Simulation summary

Formula, Symmetry, System, Theory, Remark, Surface energy [J/m²], lab value
rock-salt TiC, Fm-3m, (100) surface, r2SCAN, -, 1.78, TiC (Fm-3m): mean surface energy = 1.19 J/m² (polycrystal)
ScIr2In(331), "Fm-3m, cubic", -, r2SCAN, -, 1.95, -
MgIrSbS3(102), "P21, monoclinic", -, r²SCAN+rVV10, -, 0.89, -
NaGaSb4(001), "Pnma, orthorhombic", -, r²SCAN+rVV10, may be polar, 0.55, -